DFT results

NbB3 (#15), mercury dissolved at low concentration | PBEsol | heat of solution of Hg: 4.00 eV | heat of solution of Hg at saturation: 4.00 eV | change of volume by one atom of Hg: 4.9 Å³
FeIr4 (#87), mercury dissolved at low concentration | r2SCAN | heat of solution of Hg: 1.88 eV | heat of solution of Hg at saturation: 1.88 eV | change of volume by one atom of Hg: 7.2 Å³